Calculated properties

* 2-MnP4 in P-1: DFT (r2SCAN) C45 8.6 GPa, C46 -14.9 GPa, C56 -27.9 GPa
* CaBi2O5 in Pbca: DFT (r2SCAN) C44 31.0 GPa, C55 50.2 GPa, C66 50.5 GPa
* Ba5Bi2O10 in Cc: DFT (r2SCAN) C11 80.1 GPa, C12 32.7 GPa, C13 38.7 GPa, C22 86.8 GPa, C23 40.4 GPa, C33 160 GPa
* SmPtSn in Pnma: DFT (r2SCAN) C11 168 GPa, C12 63.3 GPa, C13 71.8 GPa, C22 183 GPa, C23 117 GPa, C33 180 GPa
* CoRh6Pt in C2/m: DFT (r2SCAN) C46 1.7 GPa
* Mn5W(PO4)6 in P1: r²SCAN+U C44 38.3 GPa, C55 37.2 GPa, C66 44.8 GPa, C14 -6.6 GPa, C15 -7.1 GPa, C16 0.6 GPa
* Ca2HfZrN4 in P2/m: DFT (r2SCAN) C44 120 GPa, C55 119 GPa, C66 150 GPa, C15 -2.6 GPa, C25 2.7 GPa, C35 0.0 GPa
* La3Cu2Ag4 in C2/m: DFT (r2SCAN) C44 16.4 GPa, C55 18.1 GPa, C66 15.2 GPa, C15 -9.3 GPa, C25 -17.1 GPa, C35 -9.8 GPa
* Zr4CuO2 in Cmcm: DFT (r2SCAN) C44 80.9 GPa, C55 94.5 GPa, C66 106 GPa
* Pd6Si in Cmcm: DFT (r2SCAN) (remark: elastically unstable) C44 69.7 GPa, C55 -16.1 GPa, C66 33.9 GPa
* La2ZrIrAs2O2 in P-4m2: DFT (r2SCAN) C11 176 GPa, C12 84.1 GPa, C13 64.1 GPa, C33 112 GPa, C44 38.9 GPa, C66 56.2 GPa
* ordered YTe0.2Se0.8 in C2/m: r²SCAN+rVV10 C44 31.7 GPa, C55 48.7 GPa, C66 75.6 GPa, C15 -12.0 GPa, C25 -27.5 GPa, C35 40.3 GPa
* LaY2Ni4Ga2 in C2/m: DFT (r2SCAN) C44 55.3 GPa, C55 28.6 GPa, C66 28.2 GPa, C15 -9.2 GPa, C25 -4.8 GPa, C35 16.5 GPa
* Hf4PtZn3 in Pmm2: DFT (r2SCAN) C11 164 GPa, C12 118 GPa, C13 100 GPa, C22 210 GPa, C23 93.7 GPa, C33 235 GPa
* ZrTi2InC in P4/mmm: DFT (r2SCAN) C11 288 GPa, C12 96.9 GPa, C13 61.1 GPa, C33 299 GPa, C44 61.8 GPa, C66 107 GPa
* Sr2AlSbSe5 in Cmc21: r²SCAN+rVV10 C44 18.9 GPa, C55 34.7 GPa, C66 26.5 GPa